Compound, Symmetry, Theory, Remark, Bulk modulus [GPa]
La2Y3ScTe6 (lanthanum yttrium scandium telluride), "C2/m, monoclinic", DFT-r2SCAN, -, 62
ScIn2CrO6, R3, PET-OMat-S (machine-learned potential), -, 164
Nb3PtS8 (niobium platinum sulfide), "P-3m1, trigonal", HSE06+D3(BJ), -, 53
Al2B2GaInSb6, "C2, monoclinic", DFT-PBEsol, -, 61
Sc-Ru-Zn compound Sc2RuZn2, "I4/mmm, tetragonal", PET-MAD-S 1.6 (machine-learned potential), doubtful: it relaxed to a cell whose proportions differ from the given one's by over 8%, 96
Ru-Co-Ni-Al compound Ru3Co3Ni2Al4, "P2/m, monoclinic", DFT-PBEsol, -, 217
Mo-Ru-Ni compound Mo2Ru3Ni, "P-6m2, hexagonal", MACE-MPA-0 (machine-learned potential), -, 257
Ba3Sr2SnS6 (barium strontium tin sulfide), "C2, monoclinic", PET-MAD-S 1.6 (machine-learned potential), -, 43